polar orthorhombic (Pca21) Hf0.5Zr0.5O2 with N on 1.56% of the anion sites and F on 1.56% of the anion sites, stress-free, one quasi-random Hf16Zr16O62NF cell, single domain, axis 1 the long one and 3 along the polarization as counted from fluorite / DFT-HSE06 (remark: not checked against measurements) / piezo coefficient d33: -1.3 pm/V / piezo coefficient d31: -3.9 pm/V / piezo coefficient d32: -2.0 pm/V / piezo coefficient d15: -3.6 pm/V / piezo coefficient d24: 6.0 pm/V / d33,f of a substrate-clamped film along the c axis: -2.99 pm/V